Calculated properties

InGaZnO4 (amorphous, quench rate = 3 K/ps), Zn atom (bonded to 4 O; 3.65 Å from the defect) at an O vacancy with one H 2.4 Å away (charge -1; as H on metal; the missing O was bonded to 2 Ga and 1 Zn; the metals nearest to the vacant site are Zn at 1.4 Å, Ga at 1.4 Å, Ga at 2.0 Å, Zn at 3.4 Å and Zn at 3.7 Å)
functional: DFT-r2SCAN
remark: not checked against measurements; a learned potential made the glass; it may ionize in a larger cell; metals trap two of the electrons, and in HSE06 such forms are almost never as stable as charge +1; without the cell's charged background, about 0.2 eV higher per unit of positive charge; with the core hole its sign may differ
Zn 1s binding energy shift without final-state effects, relative to the Zn average in the defect-free film: 0.16 eV
initial-state Zn 1s core-level binding energy shift relative to the same atom in the defect-free structure: 0.17 eV

amorphous In-Zn-O with In:Zn = 5:1, Zn atom (neighbours O at 1.95, 2.03 and 2.06 Å; H at 1.67 Å; nearest metal In at 3.01 Å; 1.67 Å from the defect) at an O vacancy holding two H (charge +2; as one H on metal and a hydroxyl; the missing O was bonded to 2 In and 1 Zn; nearest metals Zn at 1.8 Å, In at 2.2 Å, In at 2.5 Å, In at 3.4 Å and In at 3.4 Å)
functional: DFT-r2SCAN
remark: not checked against measurements; a learned potential made the glass; without the cell's charged background, about 0.2 eV higher per unit of positive charge; with the core hole its sign may differ
Zn 1s binding energy shift without final-state effects, relative to the Zn average in the defect-free film: 0.94 eV
initial-state Zn 1s core-level binding energy shift relative to the same atom in the defect-free structure: 1.10 eV

amorphous indium gallium zinc oxide with an atomic ratio of In:Ga:Zn = 1:2:1, Zn atom (bonded to 4 O; 3.73 Å from the defect) at an O vacancy (charge 0; the missing O was bonded to 1 In and 2 Ga; nearest metals Ga at 1.5 Å, Ga at 1.8 Å, In at 2.9 Å, In at 2.9 Å and Zn at 3.2 Å)
functional: DFT-r2SCAN
remark: not checked against measurements; a learned potential made the glass; with the core hole its sign may differ
Zn 1s binding energy shift without final-state effects, relative to the Zn average in the defect-free film: -0.07 eV
initial-state Zn 1s core-level binding energy shift relative to the same atom in the defect-free structure: -0.10 eV

amorphous Ga-Zn-O with Ga:Zn = 1:5, Zn atom (bonded to 4 O; 3.93 Å from the defect) at interstitial H (charge +1; as a hydroxyl; nearest metals Zn at 2.4 Å, Zn at 2.5 Å, Zn at 2.6 Å, Zn at 2.8 Å and Zn at 2.8 Å)
functional: DFT-r2SCAN
remark: not checked against measurements; a learned potential made the glass; without the cell's charged background, about 0.2 eV higher per unit of positive charge; with the core hole its sign may differ
Zn 1s binding energy shift without final-state effects, relative to the Zn average in the defect-free film: -0.20 eV
initial-state Zn 1s core-level binding energy shift relative to the same atom in the defect-free structure: 0.10 eV

amorphous indium gallium zinc oxide with an atomic ratio of In:Ga:Zn = 2:1:3, Zn atom (bonded to 4 O; 2.49 Å from the defect) at interstitial H (charge -1; as H on metal; nearest metals Zn at 1.7 Å, Zn at 1.9 Å, Zn at 2.5 Å, Zn at 2.8 Å and Zn at 3.1 Å)
functional: DFT-r2SCAN
remark: not checked against measurements; a learned potential made the glass; usually not the lowest form at this charge; includes a lasting rearrangement of the glass; without the cell's charged background, about 0.2 eV higher per unit of positive charge; with the core hole its sign may differ
Zn 1s binding energy shift without final-state effects, relative to the Zn average in the defect-free film: -0.27 eV
initial-state Zn 1s core-level binding energy shift relative to the same atom in the defect-free structure: -0.15 eV

amorphous Ga-Zn-O with Ga:Zn = 1:2, Zn atom (neighbours O at 1.91, 1.97, 2.00 and 2.13 Å; nearest metal Zn at 2.86 Å; 3.69 Å from the defect) at an O vacancy (charge +2; the missing O was bonded to 1 Ga and 3 Zn; nearest metals Zn at 2.3 Å, Zn at 2.8 Å, Zn at 3.3 Å, Zn at 3.3 Å and Zn at 3.6 Å)
functional: DFT-r2SCAN
remark: not checked against measurements; a learned potential made the glass; includes a lasting rearrangement of the glass; without the cell's charged background, about 0.2 eV higher per unit of positive charge; with the core hole its sign may differ
Zn 1s binding energy shift without final-state effects, relative to the Zn average in the defect-free film: -0.53 eV
initial-state Zn 1s core-level binding energy shift relative to the same atom in the defect-free structure: -0.87 eV

amorphous Ga-Zn-O with Ga:Zn = 1:1, Zn atom (bonded to 4 O; 3.98 Å from the defect) at interstitial H (charge -1; as H on metal; nearest metals Zn at 1.6 Å, Zn at 1.7 Å, Ga at 2.8 Å, Ga at 3.3 Å and Zn at 3.4 Å)
functional: DFT-r2SCAN
remark: not checked against measurements; a learned potential made the glass; usually not the lowest form at this charge; includes a lasting rearrangement of the glass; without the cell's charged background, about 0.2 eV higher per unit of positive charge; with the core hole its sign may differ
Zn 1s binding energy shift without final-state effects, relative to the Zn average in the defect-free film: -0.52 eV
initial-state Zn 1s core-level binding energy shift relative to the same atom in the defect-free structure: -0.58 eV

amorphous In-Zn-O with In:Zn = 2:1, Zn atom (neighbours O at 1.97, 2.00 and 2.03 Å; H at 1.62 Å; nearest metal Zn at 2.70 Å; 1.62 Å from the defect) at an O vacancy holding one H (charge -1; as H on metal; the missing O was bonded to 2 In and 2 Zn; nearest metals Zn at 2.1 Å, Zn at 2.2 Å, In at 2.5 Å, In at 2.5 Å and In at 3.2 Å)
functional: DFT-r2SCAN
remark: not checked against measurements; a learned potential made the glass; the structure isn't a minimum in HSE06; it may ionize in a larger cell; metals trap two of the electrons, and in HSE06 such forms are almost never as stable as charge +1; includes a lasting rearrangement of the glass; without the cell's charged background, about 0.2 eV higher per unit of positive charge; with the core hole its sign may differ
Zn 1s binding energy shift without final-state effects, relative to the Zn average in the defect-free film: 0.71 eV
initial-state Zn 1s core-level binding energy shift relative to the same atom in the defect-free structure: 0.56 eV

amorphous In-Zn oxide (In:Zn = 1:1), Zn atom (bonded to 3 O; to 4 O without the defect; 1.67 Å from the defect) at an O vacancy (charge 0; the missing O was bonded to 1 In and 2 Zn; nearest metals Zn at 1.4 Å, Zn at 1.7 Å, In at 1.9 Å, Zn at 3.4 Å and Zn at 3.5 Å)
functional: DFT-r2SCAN
remark: not checked against measurements; a learned potential made the glass; with the core hole its sign may differ
Zn 1s binding energy shift without final-state effects, relative to the Zn average in the defect-free film: 0.95 eV
initial-state Zn 1s core-level binding energy shift relative to the same atom in the defect-free structure: 1.01 eV

amorphous In-Zn-O with In:Zn = 1:2, Zn atom (neighbours O at 1.99, 2.00 and 2.00 Å; H at 1.74 Å; nearest metal Zn at 2.91 Å; 1.74 Å from the defect) at an O vacancy holding one H (charge +1; as H on metal; the missing O was bonded to 2 In and 2 Zn; nearest metals Zn at 1.9 Å, In at 2.1 Å, In at 2.2 Å, Zn at 2.7 Å and Zn at 3.4 Å)
functional: DFT-r2SCAN
remark: not checked against measurements; a learned potential made the glass; includes a lasting rearrangement of the glass; without the cell's charged background, about 0.2 eV higher per unit of positive charge; with the core hole its sign may differ
Zn 1s binding energy shift without final-state effects, relative to the Zn average in the defect-free film: 0.43 eV
initial-state Zn 1s core-level binding energy shift relative to the same atom in the defect-free structure: 0.36 eV

amorphous indium gallium zinc oxide with an atomic ratio of In:Ga:Zn = 1:3:2, Zn atom (bonded to 4 O; 2.41 Å from the defect) at interstitial H (charge -1; as H on metal; nearest metals Ga at 1.6 Å, Zn at 2.3 Å, Zn at 2.4 Å, Ga at 2.7 Å and Zn at 3.1 Å)
functional: DFT-r2SCAN
remark: not checked against measurements; a learned potential made the glass; usually not the lowest form at this charge; without the cell's charged background, about 0.2 eV higher per unit of positive charge; with the core hole its sign may differ
Zn 1s binding energy shift without final-state effects, relative to the Zn average in the defect-free film: 0.09 eV
initial-state Zn 1s core-level binding energy shift relative to the same atom in the defect-free structure: 0.09 eV